DFT results

* α-lithium aluminium oxide: G0W0@r2SCAN, before the exciton computed G₀W₀ quasiparticle gap (excitonic effects neglected) 10.13 eV
* Mn2CoB2 (201) surface in P4/mbm, slab: large: RPBE DFT (RPBE) adsorption energy for H* -0.455 eV, RPBE-calculated adsorption energy E_ads for CO -1.22 eV, E_ads(H) − E_ads(CO) (RPBE) 0.76 eV
* La3Co2TlSn6 in Cmmm: r2SCAN+rVV10 formation energy per atom -0.6 eV per atom
* CaRuO4 in Pbcn: r2SCAN computed min. direct gap 0.88 eV
* TlPd3O4 in Fm-3m: DD-r2SCANH with spin-orbit coupling computed band gap 1.8 eV
* GaPb2Sb (101) surface in I-42d: r2SCAN+rVV10 (remark: perhaps lowered by a distortion) specific surface energy 0.5 J/m2
* Bi4MgTe7 in P-3m1: HSE06+D3 computed min. direct gap 0.77 eV, computed SOC-corrected band gap 0.15 eV, D_calc 7.80 g/cc, ΔE vs. competing phases 4 meV/atom
* YPt3Al2 in Imma: r2SCAN D_calc 11.59 g/cc, ΔE vs. competing phases 76 meV/atom, atomisation energy per atom 5.91 eV per atom, D(E_F) 0.30 per eV per atom